Simulation summary

Within r2SCAN + SOC, Nb₁₂VAl₃ (space group Pmmm) is found to have a magnetocrystalline anisotropy constant of 0.0036 MJ/m³ and a magnetocrystalline anisotropy energy of 0.0062 meV per magnetic atom.
Within r2SCAN + SOC, Cu₂FeInS₄ (space group I4̄2m) is found to have a magnetocrystalline anisotropy constant of 0.024 MJ/m³ and a magnetocrystalline anisotropy energy of 0.023 meV per magnetic atom.
Within r2SCAN + SOC, LaZr₂Co₂ (space group I4/mmm) is found to have a magnetocrystalline anisotropy constant of 0.013 MJ/m³ and a magnetocrystalline anisotropy energy of 0.0040 meV per magnetic atom.
Within r2SCAN + SOC, Ni15CuAl4 (space group P4/mmm) is found to have a magnetocrystalline anisotropy constant of 0.0066 MJ/m³ and a magnetocrystalline anisotropy energy of 0.0006 meV per magnetic atom.
VNi₁₄Ga (space group P4/mmm) was studied in r2SCAN + SOC, where its magnetocrystalline anisotropy constant equals 0.53 MJ/m³, its magnetocrystalline anisotropy energy equals 0.044 meV per magnetic atom, its magnetic anisotropy field H_K equals 3.0 T, its magnetic hardness parameter κ equals 1.83 and its theoretical (BH)_max equals 40 kJ/m³.
PdPt₃ (space group I4/mmm) was studied in r2SCAN + SOC, where its magnetocrystalline anisotropy constant equals -1.16 MJ/m³ and its magnetocrystalline anisotropy energy equals -0.11 meV per magnetic atom.
Within r2SCAN + SOC, CaFeB₄ (space group Cmmm) is found to have a magnetocrystalline anisotropy constant of 0.54 MJ/m³ and a magnetocrystalline anisotropy energy of 0.19 meV per magnetic atom.
ScTaFeRu (space group P4mm) was studied in r2SCAN + SOC, where its magnetocrystalline anisotropy constant equals 0.17 MJ/m³ and its magnetocrystalline anisotropy energy equals 0.066 meV per magnetic atom.
Within r2SCAN + SOC, MgHf5Co6 (space group Immm) is found to have a magnetocrystalline anisotropy constant of 0.12 MJ/m³ and a magnetocrystalline anisotropy energy of 0.022 meV per magnetic atom.
Within r2SCAN + SOC, VSbSe₄ (space group C2/m) is found to have a magnetocrystalline anisotropy constant of 0.028 MJ/m³ and a magnetocrystalline anisotropy energy of 0.026 meV per magnetic atom.
Within r2SCAN + SOC, Ca₂Mn₂N₃ (space group C2/m) is found to have a magnetocrystalline anisotropy constant of 0.073 MJ/m³ and a magnetocrystalline anisotropy energy of 0.021 meV per magnetic atom.
ZnMnAlS4 (space group Imma) was studied in r2SCAN + SOC, where its magnetocrystalline anisotropy constant equals 0.083 MJ/m³, its magnetocrystalline anisotropy energy equals 0.066 meV per magnetic atom, its magnetic anisotropy field H_K equals 0.57 T, its magnetic hardness parameter κ equals 0.88 and its theoretical (BH)_max equals 27 kJ/m³.
YCrFe11 (space group Imm2) was studied in r2SCAN + SOC, where its magnetocrystalline anisotropy constant equals 0.38 MJ/m³, its magnetocrystalline anisotropy energy equals 0.034 meV per magnetic atom, its magnetic anisotropy field H_K equals 0.58 T, its magnetic hardness parameter κ equals 0.42 and its theoretical (BH)_max equals 494 kJ/m³.
Within r2SCAN + SOC, Ti4V9 (space group R-3m) is found to have a magnetocrystalline anisotropy constant of 0.025 MJ/m³ and a magnetocrystalline anisotropy energy of 0.0099 meV per magnetic atom.
CoNi₉Ga₂ (space group P4/mmm) was studied in r2SCAN + SOC, where its magnetocrystalline anisotropy constant equals 0.28 MJ/m³, its magnetocrystalline anisotropy energy equals 0.039 meV per magnetic atom, its magnetic anisotropy field H_K equals 1.2 T, its magnetic hardness parameter κ equals 1.04 and its theoretical (BH)_max equals 65 kJ/m³.
Within r2SCAN + SOC, FeCoNi₂ (space group I4/mmm) is found to have a magnetocrystalline anisotropy constant of 0.56 MJ/m³, a magnetocrystalline anisotropy energy of 0.038 meV per magnetic atom, a magnetic anisotropy field H_K of 0.88 T, a magnetic hardness parameter κ of 0.53 and a theoretical (BH)_max of 502 kJ/m³. Measurements on Fe0.25Co0.25Ni0.5 (alloy, Fm-3m) find a magnetic anisotropy constant of 0.0004 MJ/m³ (293 K, K1; composition in %).
La₂MnAu₃Ge₄ (space group P4̄m2) was studied in r2SCAN + SOC, where its magnetocrystalline anisotropy constant equals -0.89 MJ/m³ and its magnetocrystalline anisotropy energy equals -1.2 meV per magnetic atom.
Within r2SCAN + SOC, MnCr₂HfS₆ (space group R3) is found to have a magnetocrystalline anisotropy constant of -0.12 MJ/m³ and a magnetocrystalline anisotropy energy of -0.047 meV per magnetic atom.
BaSrVF₆ (space group P3̄1c) was studied in r2SCAN + SOC, where its magnetocrystalline anisotropy constant equals 0.0054 MJ/m³ and its magnetocrystalline anisotropy energy equals 0.0055 meV per magnetic atom.
Within r2SCAN + SOC, Fe₅Ni₆Zn (space group Immm) is found to have a magnetocrystalline anisotropy constant of 0.34 MJ/m³, a magnetocrystalline anisotropy energy of 0.026 meV per magnetic atom and a magnetic anisotropy field H_K of 0.54 T.
MnPt₆Al (space group P4/mmm) was studied in r2SCAN + SOC, where its magnetocrystalline anisotropy constant equals -0.33 MJ/m³ and its magnetocrystalline anisotropy energy equals -0.25 meV per magnetic atom.
SrMg₂CrH₈ (space group P3̄m1) was studied in r2SCAN + SOC, where its magnetocrystalline anisotropy constant equals 0.056 MJ/m³ and its magnetocrystalline anisotropy energy equals 0.043 meV per magnetic atom.
Within r2SCAN + SOC, Rb₃Mn₂Cl₂F₅ (space group I4/mmm) is found to have a magnetocrystalline anisotropy constant of -0.028 MJ/m³ and a magnetocrystalline anisotropy energy of -0.020 meV per magnetic atom.
TiCoPtCu (space group Pmmm) was studied in r2SCAN + SOC, where its magnetocrystalline anisotropy constant equals 0.53 MJ/m³ and its magnetocrystalline anisotropy energy equals 0.17 meV per magnetic atom.
Within r2SCAN + SOC, VMn2Rh3 (space group Pmmm) is found to have a magnetocrystalline anisotropy constant of 0.79 MJ/m³ and a magnetocrystalline anisotropy energy of 0.13 meV per magnetic atom.
V₆ZnAl (space group Amm2) was studied in r2SCAN + SOC, where its magnetocrystalline anisotropy constant equals 0.030 MJ/m³ and its magnetocrystalline anisotropy energy equals 0.0052 meV per magnetic atom.
Within r2SCAN + SOC, ScMnCoSi₂ (space group I4̄m2) is found to have a magnetocrystalline anisotropy constant of -0.13 MJ/m³ and a magnetocrystalline anisotropy energy of -0.029 meV per magnetic atom.
Within r2SCAN + SOC, TaNb₁₄Fe (space group P4/mmm) is found to have a magnetocrystalline anisotropy constant of -0.013 MJ/m³ and a magnetocrystalline anisotropy energy of -0.022 meV per magnetic atom.
Within r2SCAN + SOC, KPbMoF6 (space group P-31c) is found to have a magnetocrystalline anisotropy constant of 0.79 MJ/m³, a magnetocrystalline anisotropy energy of 0.80 meV per magnetic atom, a magnetic anisotropy field H_K of 9.2 T, a magnetic hardness parameter κ of 4.64 and a theoretical (BH)_max of 9 kJ/m³.
Within r2SCAN + SOC, MnCoB₂ (space group Pmn2₁) is found to have a magnetocrystalline anisotropy constant of 0.17 MJ/m³ and a magnetocrystalline anisotropy energy of 0.017 meV per magnetic atom.
YMnCoGe₂ (space group I4̄m2) was studied in r2SCAN + SOC, where its magnetocrystalline anisotropy constant equals 0.51 MJ/m³ and its magnetocrystalline anisotropy energy equals 0.13 meV per magnetic atom.
MnIr5Al4 (space group P4/mmm) was studied in r2SCAN + SOC, where its magnetocrystalline anisotropy constant equals -0.54 MJ/m³ and its magnetocrystalline anisotropy energy equals -0.46 meV per magnetic atom.